Calculated properties

C10H13NO5Rh (P-1) was studied in r2SCAN+rVV10, where its calculated VBM–CBM gap equals 2.36 eV.
Co2As2O7 (P1) was studied in hybrid DFT (HSE06), where its calculated VBM–CBM gap equals 3.74 eV.
Within hybrid DFT (HSE06), Rb2BiTeO6 (R-3m) is found to have a calculated VBM–CBM gap of 0.00 eV.
Pb3MnCl8 (C222) was studied in hybrid DFT (HSE06), where its calculated VBM–CBM gap equals 3.56 eV.